DFT results

orthorhombic Cu5Mo in Cmmm, No. 65
functional: PET-OMat-S (machine-learned potential)
lowest ω_opt(Γ) (< 0 if imaginary): -55.53 cm-1

hexagonal InMo3C2 in P63/mmc, No. 194
functional: PET-OMat-S (machine-learned potential)
elastic constant C44: 80.92 GPa
polycrystalline Poisson's ratio ν (Hill average): 0.294
v_L (polycrystal): 5.688 km/s
isotropic aggregate V_S: 3.070 km/s
Θ_D (elastic): 430.1 K